rev-vdW-DF2 run on single adatom of Zn on a one-layer-thick MoTe2 sheet, unreacted with the surface (remark: the same calculation in r2SCAN+rVV10 missed its lab check) finished: energy required to remove the adatom from the surface to vacuum as a free atom = 0.15 eV
PBEsol run on single Bi adatom on hydroxylated monoclinic HfO2(-111), with 2.3 terminal OH and 2.3 bridging OH per nm², unreacted with the surface (remark: the same calculation in r2SCAN+rVV10 missed its lab check) finished: energy required to remove the adatom from the surface to vacuum as a free atom = 0.73 eV
PBEsol run on a single Rh adatom on bare monoclinic WO3(001), unreacted with the surface (remark: the same calculation in r2SCAN+rVV10 missed its lab check) finished: energy required to remove the adatom from the surface to vacuum as a free atom = 3.92 eV
HSE06+D3(BJ)//r2SCAN+rVV10 run on single Bi atom adsorbed on clean GaN(10-10), unreacted with the surface (remark: the same calculation in r2SCAN+rVV10 missed its lab check) finished: energy required to remove the adatom from the surface to vacuum as a free atom = 2.30 eV
r2SCAN+rVV10 run on isolated Bi adatom on Rh(111), unreacted with the surface (remark: this method missed its lab check; the slab's magnetism may be an artefact) finished: energy required to remove the adatom from the surface to vacuum as a free atom = 4.34 eV
HSE06+D3(BJ)//r2SCAN+rVV10 run on single Zn adatom on a bare wurtzite ZnO (10-10) slab, unreacted with the surface (remark: the same calculation in r2SCAN+rVV10 missed its lab check) finished: energy required to remove the adatom from the surface to vacuum as a free atom = 0.93 eV
HSE06+D3(BJ)//r2SCAN+rVV10 run on a single Mo adatom on monolayer 1T-SnS2, unreacted with the surface (remark: the same calculation in r2SCAN+rVV10 missed its lab check) finished: energy required to remove the adatom from the surface to vacuum as a free atom = 4.32 eV
PBEsol run on adsorbed Zn monomer on the clean (0001) surface of beta-Si3N4, unreacted with the surface (remark: the same calculation in r2SCAN+rVV10 missed its lab check; the intact adatom is only metastable; the surface is metastable, as it has a lower form) finished: energy required to remove the adatom from the surface to vacuum as a free atom = 1.67 eV
r2SCAN+rVV10 run on single Pd atom adsorbed on clean GaAs(110), unreacted with the surface (remark: this method missed its lab check) finished: energy required to remove the adatom from the surface to vacuum as a free atom = 3.93 eV
r2SCAN+rVV10 run on single Au atom adsorbed on clean RuO2(110), unreacted with the surface (remark: this method missed its lab check; the slab's magnetism may be an artefact) finished: energy required to remove the adatom from the surface to vacuum as a free atom = 1.88 eV
r2SCAN+rVV10 run on single Co adatom on bare C54-TiSi2(001), including reactive configurations with the surface (remark: this method missed its lab check; may include a change of the surface itself; it reacts with the surface, and a lower structure may well be missing; the thin slab distorts; the surface is metastable, as it has a lower form) finished: energy required to remove the adatom from the surface to vacuum as a free atom = 5.31 eV
RPBE run on single Pt atom adsorbed on Mo(110) precovered with a (2×1) half monolayer of O in threefold hollows, including reactive configurations with the surface (remark: the same calculation in r2SCAN+rVV10 missed its lab check; may include a change of the surface itself; it reacts with the surface, and a lower structure may well be missing) finished: energy required to remove the adatom from the surface to vacuum as a free atom = 4.69 eV
RPBE run on single Fe atom adsorbed on clean ZrN(100), unreacted with the surface (remark: the same calculation in r2SCAN+rVV10 missed its lab check) finished: energy required to remove the adatom from the surface to vacuum as a free atom = 2.35 eV
PBEsol run on a single Mn adatom on Si(100)-(2×1), with one H on each dimer atom, including any reaction with the surface (remark: the same calculation in r2SCAN+rVV10 missed its lab check; an atom lies within the surface; it reacts with the surface, and a lower structure may well be missing) finished: energy required to remove the adatom from the surface to vacuum as a free atom = 3.00 eV
rev-vdW-DF2 run on individual tin adatom on the surface of monolayer 1T-HfS2, unreacted with the surface (remark: the same calculation in r2SCAN+rVV10 missed its lab check; the program warned about an electronic state) finished: energy required to remove the adatom from the surface to vacuum as a free atom = 2.33 eV
rev-vdW-DF2 run on single Mg adatom on α-cristobalite SiO2(101) with 4.9 single silanols per nm², unreacted with the surface (remark: the same calculation in r2SCAN+rVV10 missed its lab check) finished: energy required to remove the adatom from the surface to vacuum as a free atom = 0.16 eV